Computed values

r²SCAN gives Ti_Hf–Ca_Hf in m-HfO2 (ground-state structure at each charge state q) (remark: not checked against measurements) a lowest principal value of the elastic dipole tensor for q = -2, EF = E_VBM (positive = expansive) of 0.3 eV, an intermediate principal value of the force dipole tensor (elastic dipole, positive for dilation of the crystal) in the -2 charge state, EF at the valence band top of 5.0 eV and an elastic dipole tensor, max. principal value (q = -2, EF at VBM, > 0 for expansion) of 13.4 eV.

B3LYP-D4/C-PCM gives Si-O bond cleavage in Si(CH2CH2CF3)(OH)2-OSiH3 by OH⁻ in water (cluster model of a low-k film or silane monolayer) (3 additional explicit water molecules, 1 M etchant, associative mechanism) (remark: this method missed its lab check) an increase in Gibbs energy at 25 °C across the pair of points setting the barrier in ωB97M-V of 67.0 kJ mol⁻¹.

HSE06 predicts that N on O's site next to interstitial H in Si2N2O (space group Cmc21) (in its lowest form at each charge) (remark: not checked against measurements) has a defect relaxation volume for q = 0 of 0.8 Å3, a formation energy sensitivity to equibiaxial tensile strain in the (001) plane for the defect with charge 0, ∂E_form/∂ε of -38 meV/% and a ∂E_form/∂ε for [100] uniaxial loading with free lateral relaxation, tensile strain positive, charge 0 of -39 meV/%.

binary-encounter-Bethe (BEB) theory on G0W0 levels//ωB97X-D3(BJ) predicts that gaseous AlCpCl (name: chloro(cyclopentadienyl)aluminium) (remark: not checked against measurements) has an electron-impact total ionization cross section (TICS) at 8 eV of 0.131 Å², an electron-impact total ionization cross section (TICS) at 10 eV of 0.618 Å², an electron-impact total ionization cross section (TICS) at 12 eV of 1.72 Å², an electron-impact total ionization cross section (TICS) at 15 eV of 4.02 Å², an electron-impact total ionization cross section (TICS) at 20 eV of 8.18 Å² and an electron-impact total ionization cross section (TICS) at 30 eV of 13.8 Å².

r2SCAN+rVV10 gives the band of the bend of CH bonded to two C and Ru (mixed with the C-C stretch of CH bonded to two C and Ru; the 2nd highest in wavenumber of 4 such; one mode per cell) at the reacting site after the step N-H* + Ru(EtCp)(dmpd) → N-Ru(EtCp)* + Hdmpd (dmpd = 2,4-dimethylpentadienyl) on NH2/NH-terminated β-Si3N4(0001) (6.0 NH2 nm⁻², 6.0 NH nm⁻²) (slab model with a cell area of 1.5 nm²) (remark: the product may have lower forms) a relative contribution of the named vibration to the band of 47 %.

B2GP-PLYP-D3(BJ)//ωB97X-D3(BJ) gives the gas-phase dissociative ionization e⁻ + PMe2(NEtMe) → PMe2⁺ + NEtMe + 2 e⁻ (remark: not checked against measurements) a thermochemical threshold at 0 K of 10.81 eV.

LAK on r2SCAN geometries gives an In atom (neighbours O at 2.07, 2.08, 2.09, 2.24 and 2.25 Å; nearest metal Zn at 3.13 Å; 4.28 Å from the defect) at an O vacancy holding one H (charge 0; as H on metal; the missing O was bonded to 2 In and 2 Zn; nearest metals In at 2.0 Å, Zn at 2.2 Å, Zn at 2.2 Å, In at 2.2 Å and Ga at 2.7 Å) in amorphous InGaZnO4 of low density (5.24 g/cm³) (remark: not checked against measurements; a learned potential made the glass; it may ionize in a larger cell; the isotropic part lacks core polarization; this form is never the stable one in HSE06) an a_iso(¹¹⁵In) of 148 MHz, an A_min(¹¹⁵In) (hyperfine principal value of smallest magnitude) of 143 MHz, an intermediate-magnitude principal value of the ¹¹⁵In hyperfine tensor of 143 MHz and a ¹¹⁵In hyperfine coupling tensor principal component (largest in magnitude) of 158 MHz.

r2SCAN+rVV10 predicts that antipolar orthorhombic (Pbca) Hf0.25Zr0.75O2 doped with 6.25 cat.% Si (cell and ions relaxed to zero stress, single Zr23Hf7Si2O64 SQS cell) has an effective number of nearest neighbors of O of 3.2 and a mean bond distance of O to its bonded neighbours of 2.094 Å.

HSE06 predicts that Be on Ga's site next to a vacancy of N in wurtzite GaN (space group P63mc) (net spin 0 μB at charge +2 and 1 μB at charge +1) (remark: one charge is never the lowest (negative U); such values missed their lab check) has a photoluminescence linewidth at 0 K for recombination of a conduction-band electron with the defect in charge state +2 of 0.41 eV.

r2SCAN on HSE06 geometries predicts that Sc_C in cubic diamond (C) (charge 0, spin 1/2, about Cs symmetry, nucleus: Sc with 12 C at 1.86 to 2.64 Å, part of the defect, 1.86 Å from the atom with the most spin) (remark: transition-metal guests' couplings missed their lab check; the orbital term is left out, and may be large) has an isotropic ⁴⁵Sc hyperfine coupling constant A_iso of 8.98 MHz and a ⁴⁵Sc dipolar hyperfine coupling constant T (A∥ = a_iso + 2T) of 61.0 MHz.

HSE06 predicts that V_Ga near the interface of pseudomorphic Al0.5Ga0.5N on GaN(0001) (interface 1: Ga-polar GaN(0001) against Al0.5Ga0.5N, site 6.2 Å into GaN with 4 N neighbours) (remark: one site in one model; the defect moves or rebonds away from this site; this method missed its lab check) has a thermodynamic charge transition level ε(+4/+3) referenced to the GaN valence band maximum of 0.18 eV, an E_CBM(GaN) − ε(+4/+3) of 3.03 eV, a thermodynamic charge transition level ε(+4/+3) referenced to the Al0.5Ga0.5N valence band maximum of 0.66 eV, an E_CBM(Al0.5Ga0.5N) − ε(+4/+3) of 3.49 eV, a thermodynamic charge transition level ε(+3/0) referenced to the GaN valence band maximum of 0.85 eV and an E_CBM(GaN) − ε(+3/0) of 2.36 eV.

r2SCAN+rVV10 predicts that a HfSSe (Se-Hf-S from the bottom) on HfSe2 bilayer sliding from AbC AcB to AbC BaC stacking (stacking sequence read from the bottom up, capital letters denote anions, lattice-matched by strain) (remark: not checked against measurements) has an Eb (AbC AcB stacking) of 16.67 meV Å⁻², an interlayer sliding barrier, starting from the AbC AcB stacking of 13.69 meV per unit cell, an area-normalized sliding barrier from AbC AcB stacking of 1.145 meV Å⁻², an interlayer sliding barrier, starting from the AbC BaC stacking of 12.11 meV per unit cell and an ideal interlayer shear strength for sliding from AbC AcB stacking of 264 MPa.